Computed values

U<sub>2</sub>SrS<sub>4</sub> (space group I-42d, no. 122) was studied in DFT-PBE, where its largest atomic moment equals 2.42 μB, its magnetisation equals 0.46 T, its size of the spin polarisation at Fermi level equals 100 % and its lead of parallel spins over the best other order equals 96 meV per magnetic atom.